First-principles data

DFT-r2SCAN predicts that orthorhombic Rb2Be2Si2O7 in Pnn2, No. 34 has a highest LO frequency of the IR-active modes of 1195 cm⁻¹. DFT-r2SCAN predicts that orthorhombic Ca3P4 in Fdd2, No. 43 has a highest LO frequency of the IR-active modes of 427 cm⁻¹. PBEsol+U gives orthorhombic MnPd3O6 in Cmmm, No. 65 a highest LO frequency of the IR-active modes of 702 cm⁻¹. DFT-r2SCAN predicts that SrAl2Sb2O7 in R32 has a highest LO frequency of the IR-active modes of 1006 cm⁻¹. r2SCAN+U and HSE06 gives trigonal RbW3Cl9 in P-3, No. 147 a highest LO frequency of the IR-active modes of 327 cm⁻¹. DFT-r2SCAN gives rhombohedral Ca2LaBiO6 in R-3, No. 148 a highest LO frequency of the IR-active modes of 620 cm⁻¹. r2SCAN+U and HSE06 gives tetragonal Pr2NiO4 in I4/mmm, No. 139 a highest LO frequency of the IR-active modes of 743 cm⁻¹. DFT-r2SCAN predicts that orthorhombic Pr4O4(PO4)Cl in Pmn21, No. 31 has a highest LO frequency of the IR-active modes of 1075 cm⁻¹. DFT-r2SCAN predicts that tetragonal Y2MoSiO8 in I-4, No. 82 has a highest LO frequency of the IR-active modes of 943 cm⁻¹. r2SCAN+U+rVV10 and HSE06 gives hexagonal Rb3Mo2Cl9 in P63/mmc, No. 194 a highest LO frequency of the IR-active modes of 348 cm⁻¹. r2SCAN+U and HSE06 gives triclinic AgMnF6 in P-1, No. 2 a highest LO frequency of the IR-active modes of 730 cm⁻¹. r2SCAN and r2SCAN+rVV10 predicts that tetragonal CuAlSnSe4 in I-4, No. 82 has a highest LO frequency of the IR-active modes of 370 cm⁻¹.